| Compound | Space group | Case | Theory | Energy difference ΔE with respect to the unstrained lattice [meV/atom] | Mean in-plane stress σ_∥ (positive = tensile) [GPa] |
|---|---|---|---|---|---|
| Ti2WAl5 | Pmm2 | +1% biaxial strain in the (001) plane | EAM (force field) | 0.408 | 0.362 |